Simulation summary

Q: What does BLYP give for K2SiS3 (C2/m, no. 12) (remark: doubtful: it includes the strain energy of another functional's geometry)?
A: The energy of formation is -1.17 eV per atom.

Task: estimate the SevenNet-l3i5 (machine-learned potential) result for Fe2Rh3Ge (P-3m1, no. 164).
Answer: elastic constant C11 260.3 GPa, elastic constant C12 180.0 GPa, elastic constant C13 148.7 GPa, elastic constant C33 319.4 GPa and elastic constant C44 19.67 GPa

Q: What does r2SCAN+SOC give for MgLa3N (Pmmm, no. 47) (-3% biaxial strain parallel to (010))?
A: The volume is 27.0 Å³ per atom.

Q: What does LDA give for CrNi5Cu2 (I4/mmm, no. 139) (remark: doubtful: it includes the strain energy of another functional's geometry)?
A: The energy of formation is 0.02 eV per atom.